Simulation summary

According to PBE0-D3(BJ) on r2SCAN+rVV10 geometries, one H2 molecule in hydrogenated amorphous silicon carbide (SiC:H) with 42% H (modelled as Si40C44H60) (at one cell's lowest site, centred 2.37 Å from the nearest atom of the undisturbed glass, closest contact H to H 2.11 Å) (remark: not checked against measurements; the glass is a bond-switching model) has a gas insertion energy E_ins (w.r.t. the free gas, negative for binding) of -0.12 eV.
According to PBE0-D3(BJ) on r2SCAN+rVV10 geometries, one He atom in borophosphosilicate glass with three B and two P to 14 Si (modelled as Si28B6P4O75) (at one cell's lowest site, centred 3.08 Å from the nearest atom of the undisturbed glass, closest contact He to O 3.08 Å) (remark: not checked against measurements; the glass is a bond-switching model) has a gas insertion energy E_ins (w.r.t. the free gas, negative for binding) of -0.06 eV.
According to DFT (r2SCAN), a single La impurity atom in fluorosilicate glass (FSG) (SiOF) with 7% F (charge 0, mean over cells' lowest sites) (remark: not checked against measurements; the glass is a bond-switching model) has a solution energy with bulk lanthanum as the reference state of 0.34 eV and a solution energy (atomic La reference) of -3.59 eV.
At the DFT (r2SCAN) level, interstitial F in NiAl (space group Pm-3m) (most stable site, F next to 2 Al and 2 Ni, F taken from HF with release of H2) (remark: not checked against measurements) shows a solution energy E_sol excluding zero-point energy of 2.94 eV and a ZPE-corrected solution energy of 2.89 eV.